Calculated properties

Calculations on the F<sub>O</sub>–V<sub>O</sub> complex in hexagonal lanthana (P-3m1) (lowest-energy configuration for each charge state) with hybrid DFT (HSE06) (remark: the spin is unsure; not checked against measurements) yield a transition level above valence band (-1/-2) of 4.92 eV, a pressure coefficient of the transition level's height above the valence band (-1/-2) of 20 meV/GPa and a pressure coefficient of the transition level's depth below the conduction band (-1/-2) of -15 meV/GPa.